Simulation summary

compound  space group  case  method  remark  result
CoSc2Si2(100) surface  #127  6.1-Å-thick slab  HSE  doubtful: it includes the strain energy of another functional's geometry  E_surf 1.9 J/m2
Sr4Bi2S  I4/mmm  -  HSE  -  average volume per atom 38 Å³ per atom
F6ScZr  #225  -  r²SCAN  -  average DOS within approximately ±0.4 eV of the Fermi level 0.610 states/eV per atom
InOPZn  #26  -  r²SCAN  -  theoretical density 5.312 g/cm3; mean NN distance 2.156 angstrom; cell length a 3.886 angstrom; cell length b 6.205 angstrom; unit cell dimension c 5.890 angstrom; average bond length from P to its 4 closest atoms 2.408 angstrom
Ga2Mg4Sr(100) surface  #65  11.3-Å-thick slab  r²SCAN+SOC  -  electron work function 3.7 eV
AuPt3Zn2(110) surface  #123  10.1-Å-thick slab  TASK  doubtful  average DOS within approximately ±0.2 eV of the Fermi level 0.274 states/eV per atom
CdGeIn2N4  #121  -  HSE  -  average volume per atom 14 Å³ per atom
BeHg2Te3  #156  As replacing Te (As(Te)) (site 4 of 6), substitution level 1/24  HSE  -  calculated maximum bandgap in the neighbourhood of the Fermi energy 0.515 eV; calculated energy separation between the highest filled and lowest empty states 0.000 eV
K2HfTaO6  Fm-3m  Sr substituting for K, 1 in 8  PET-OMAD-S (machine-learned potential)  -  substitutional energy -4.8 eV
CdCu2S3SeSn  #8  neutral S vacancy (V(S)) (site 1 of 2), 32 atoms per supercell, pure elements as reference  GGA-PBEsol  -  defect formation energy 1.7 eV
GaPd2Sr2  #71  -  MACE-MPA-0 (machine-learned potential)  -  VRH shear modulus G 23.88 GPa; isotropic Young's modulus in the Voigt–Reuss–Hill (VRH) scheme 61.27 GPa; Hill-averaged Poisson ratio 0.283; longitudinal sound velocity vl (polycrystalline) 3.580 km s⁻¹; isotropic aggregate VS 1.970 km s⁻¹; θD from the mean sound velocity 224.4 K
Bi2Sb2S3Te3  Pm  -  HSE06+D3(BJ)  -  calculated electronic band gap 0.6 eV
ordered In0.25Ga0.75S  #160  neutral native S interstitial (S(i)), 32 atoms per supercell, pure elements as reference  rVV10  -  defect formation energy 1.7 eV
AlCoCu  #216  Zn replacing Cu (Zn(Cu)), substitution level 1/8  DFT-LDA  -  average DOS within approximately ±0.4 eV of the Fermi level 1.020 states/eV per atom; maximum local spin moment 0.000 Bohr magnetons
TiHfCN  P4/mmm  -  GGA-PBEsol  -  calculated electronic band gap 0.0 eV
CsRbCd2P2  P-3m1  neutral Cd-on-P antisite, 24-atom cell  PBEsol+D3  doubtful  M_tot per cell 0.000 Bohr magnetons; maximum local spin moment 0.000 Bohr magnetons
Co3Ta(0001) surface  #194  6.2-Å-thick slab  HSE03  -  net magnetization 0.6 μB/atom
Ge3InPd4Y2  #21  La replacing Y (La(Y)), substitution level 1/6  r²SCAN  -  cell length a 5.867 angstrom; cell length b 5.922 angstrom; unit cell dimension c 11.01 angstrom; average bond length at the dopant site (16 nearest neighbors) 3.342 angstrom; volumetric strain based on volume per atom 1.138 %
RhSn2  #225  Al replacing Sn (Al(Sn)), substitution level 1/16  GGA-PBEsol  -  average DOS within approximately ±0.4 eV of the Fermi level 0.413 states/eV per atom
Mo3S5Se5W2  #8  neutral Se-on-Mo antisite defect (Se(Mo)) (next to 1 S and 5 Se), 30 atoms per supercell, pure elements as reference  rMS-RPBEl  doubtful: it includes the strain energy of another functional's geometry  defect formation energy 5.7 eV
Mo3Ni2N  P4132  neutral N vacancy, 24-atom cell, from the pure elements  r²SCAN  -  defect formation energy 2.3 eV
In6PtSr2(0001) surface  #164  12.6-Å-thick slab  GGA-PBEsol  -  calculated electronic band gap 0.0 eV
Cu2ZnSiSe4 (copper zinc silicon selenide)  #121  In replacing Zn (In(Zn)), substitution level 1/4  rMS-RPBEl  doubtful  M_tot per cell 0.185 Bohr magnetons; maximum local spin moment 0.049 Bohr magnetons
epsilon-elemental iron  -  Ta at a substitutional site (Ta(Fe)), substitution level 1/36  r²SCAN+rVV10  doubtful: it includes the strain energy of another functional's geometry  substitutional energy -15.5 eV
Li2O3Ta(010) surface  #12  13.2-Å-thick slab  r²SCAN  -  ionization energy 3.6 eV
Ba3Fe2HfO9  #164  neutral Fe vacancy (V(Fe)), simulation box of 30 atoms  GGA-PBEsol  -  M_tot per cell 9.998 Bohr magnetons; maximum local spin moment 2.284 Bohr magnetons
Pt3TeS3Se2  P3m1  O substituting for S (site 1 of 3), 1 in 12  HSEsol  -  average DOS within approximately ±0.4 eV of the Fermi level 0.091 states/eV per atom
Ba2Au6ZnGa  R-3m  (11-20) surface, 10.3 Å film  HSE  doubtful  average DOS within approximately ±0.2 eV of the Fermi level 0.366 states/eV per atom
GeHgSe(100) surface  #31  11.6-Å-thick slab  HISS  -  electron affinity 4.3 eV
L12 TiPt3  Pm-3m  Fe substituting for Pt, 1 in 24  PET-OMat-S (machine-learned potential)  -  substitutional energy 0.6 eV
Cu2MnPt  #123  Co replacing Pt (Co(Pt)), substitution level 1/8  r²SCAN  -  substitutional energy 1.5 eV
V2P (divanadium phosphide)  #62  Nb replacing vanadium (Nb(V)) (13-fold site), 12.5% Nb doping  WC  -  average DOS within approximately ±0.4 eV of the Fermi level 0.806 states/eV per atom